DFT results

At the ωB97M-V//ωB97X-D3(BJ) level, the gas-phase fragmentation of the Li(OH)⁻ anion to Li⁻ + OH (remark: not checked against measurements; more diffuse functions might bind the anion more) shows a dissociation energy at 0 K of 3.99 eV.
According to PBEsol ΔSCF on r2SCAN geometries, an O atom (bonded to 2 Hf at 2.10 to 2.14 Å and 2 W at 2.17 Å; 1.5 Å into the orthorhombic Hf0.5Zr0.5O2 from the electrode's outer plane that the polarization points towards) in a stack of orthorhombic Hf0.5Zr0.5O2 film between (001)-oriented tungsten electrodes (remark: atoms' shifts narrowly missed their lab check; one small model of the interface; the oxide's binding energies are probably too high) has a core-level O 1s binding energy (from the Fermi level, calibrated to one measured line) of 531.43 eV.
At the r²SCAN level, MoP (space group P-6m2) (WC-type structure, in tension along [2-1-10], other stresses relaxed) shows a strain energy (at 1% tensile strain) of 1.3 meV/atom, a strain energy (at 2.5% tensile strain) of 8.1 meV/atom, a strain energy (at 5% tensile strain) of 30.2 meV/atom, a strain energy (at 7.5% tensile strain) of 63.8 meV/atom, a strain energy (at 10% tensile strain) of 106.2 meV/atom and a strain energy (at 12.5% tensile strain) of 155.0 meV/atom.
At the B2GP-PLYP-D3(BJ)//ωB97X-D3(BJ) level, gaseous Sr(C5Me5)2 (name: bis(pentamethylcyclopentadienyl)strontium) (remark: not checked against measurements; more diffuse functions might bind the anion more) shows an adiabatic electron affinity of 0.25 eV and an anion vertical detachment energy of 0.32 eV.
According to LAK on r2SCAN geometries, a Ga atom (with a share of the trapped electrons; neighbours O at 1.86, 1.88 and 1.91 Å; nearest metal Ga at 2.43 Å; 3.22 Å from the defect) at an O vacancy holding one H (charge -1; as H on metal; the missing O was bonded to 3 Ga; nearest metals Ga at 1.9 Å, Ga at 2.0 Å, Ga at 2.6 Å, Ga at 3.2 Å and Ga at 3.4 Å) in amorphous In-Ga-O with In:Ga = 1:5 (remark: such values missed their lab check; a learned potential made the glass; metals trap two of the electrons, and in HSE06 such forms are almost never as stable as charge +1; the sign means little, as η is near 1) has a quadrupole coupling C_Q of ⁷¹Ga of -26.4 MHz and a field-gradient asymmetry η of 0.93.
At the r2SCAN + a Boltzmann size-effect model level, Ti3B4 (space group Immm) (J ∥ [1-10] on (111), single crystal, Fuchs-Sondheimer-type diffuse surfaces with p = 0) (remark: not checked against measurements; its bulk resistivity comes from a calculation that missed its lab check) shows a thin-film resistivity at 295 K (5 nm thick) of 28.2 μΩ cm, a thin-film resistivity at 295 K (10 nm thick) of 20.6 μΩ cm and a thin-film resistivity at 295 K (20 nm thick) of 16.5 μΩ cm.
According to r2SCAN on HSE06 geometries, F on O's site next to N on O's site in β-Ga2O3 (space group C2/m) (charge +1, spin 1/2, on the O site with 3 Ga at a mean 1.91 Å and the O site with 3 Ga at a mean 1.87 Å, about C1 symmetry, nucleus: N with 3 Ga at 1.89 to 1.93 Å, part of the defect and with the most spin) (remark: in a test radical the isotropic part was over 25% off the all-electron value) has an isotropic ¹⁴N hyperfine coupling a of 62.1 MHz and an axial ¹⁴N hyperfine coupling b (A∥ = a + 2b) of 41.3 MHz.
At the HSE level, hydrogen interstitial defect in amorphous In-Ga-Zn oxide of metal composition In:Ga:Zn = 2:3:1 (mean over sites, EF = E_CBM, vs. ½H2) (remark: a learned potential made the glass; not checked against measurements) shows a formation energy (charge +1) of -0.66 eV and a formation energy (charge -1, counting only the hydride at -1) of 1.02 eV.
At the r²SCAN level, a free-standing 0.7 nm thick (10-10) film of Ru (space group P63/mmc) (6 atomic layers, both faces Ru-terminated and cut 0.78 Å above the next layer, with 8.7 H atoms/nm² adsorbed in an ordered layer on the top face) (remark: not checked against measurements; magnetic here, unlike the bulk, perhaps spuriously) shows an adsorption energy per H atom (against ½ H2, negative if bound, without zero-point energy) of -0.67 eV.
At the scalar-relativistic r2SCAN level, a two-atom system of uncharged He and Ba in free space (lowest-energy electronic state found) shows a highest occupied orbital energy (0.1 Å apart) of -3.06 eV, a highest occupied orbital energy (0.125 Å apart) of -3.25 eV, a highest occupied orbital energy (0.15 Å apart) of -3.27 eV, a highest occupied orbital energy (0.2 Å apart) of -1.92 eV, a highest occupied orbital energy (0.25 Å apart) of -1.96 eV and a highest occupied orbital energy (0.3 Å apart) of -1.88 eV.
At the rev-vdW-DF2 level, Cp adsorbed on W(110) shows a net Bader charge on the adsorbate of -1.03 e, a work function change on adsorption (one adsorbate per 1.14 nm²) of -0.74 eV and a highest harmonic wavenumber of the adsorbate of 3118 cm-1.
At the r2SCAN on r2SCAN+rVV10 geometries level, intact adsorbed tricarbonyl(1,3-cyclohexadiene)ruthenium on clean Cu(111) surface (at a coverage of 1.14/nm²) (remark: at best metastable, as a reacted form is lower) shows a work function with the adsorbate of 3.66 eV.